Calculated properties

At the r²SCAN ΔSCF on r²SCAN+rVV10 geometries level, a C atom (in C9H17N2Zr; bonded to H, 2 C and Zr; one of 5 alike) of the adsorbed product of the step O-H* + ZrCp(NMe2)3 → O-Zr(C5H5)(NMe2)2* + HNMe2 on hydroxyl-covered α-Al2O3(0001) bearing 5.1 bridging and 5.1 terminal OH per nm² (coverage = 0.73/nm2) (remark: not checked against measurements; the product may have lower forms) shows a carbon 1s core-level binding-energy shift relative to carbon bonded to H, 2 carbon and Zr in gaseous cyclopentadienyltris(dimethylamino)zirconium of 0.77 eV, an initial-state part of the C 1s shift (relative to C bonded to H, 2 C and Zr in gaseous ZrCp(NMe2)3) of 1.43 eV and a final-state (screening) part of the C 1s shift (relative to C bonded to H, 2 C and Zr in gaseous ZrCp(NMe2)3) of -0.66 eV.
According to r²SCAN ΔSCF on r²SCAN+rVV10 geometries, a C atom (in C6H10; bonded to 3 H and C; one of 2 alike) of reacted 3-hexyne (turned into C7H13 (with CH3 from the slab, on Si)) on TMS-silylated amorphous SiO2 with 2.1 O-SiMe3 and 2.1 OH per nm² (coverage = 0.69/nm2) (remark: not checked against measurements; one small patch, and a learned potential made the glass; the surface is metastable, as it has a lower form; other products may be lower) has a core-level C 1s binding-energy shift (relative to C bonded to 3 H and C in gaseous hexyne) of -1.06 eV, an initial-state part of the C 1s shift (relative to C bonded to 3 H and C in gaseous hexyne) of -0.24 eV and a final-state (screening) part of the C 1s shift (relative to C bonded to 3 H and C in gaseous hexyne) of -0.82 eV.
According to HSE06 ΔSCF on r²SCAN+rVV10 geometries, a C atom (in C12H29N3Ta; bonded to 3 H and C; one of 7 alike) of the adsorbed product of the step O-H* + Ta(NtBu)(NEt2)3 → O-Ta(NtBu)(NEt2)2* + HNEt2 on amorphous HfO2 with a surface OH density of 6.7 nm⁻² (coverage = 0.84/nm2) (remark: not checked against measurements; one small patch, and a learned potential made the glass; the product may have lower forms) has a core-level C 1s binding-energy shift (relative to C bonded to 3 H and C in gaseous Ta(NtBu)(NEt2)3, C-C 1.53 Å) of -0.65 eV.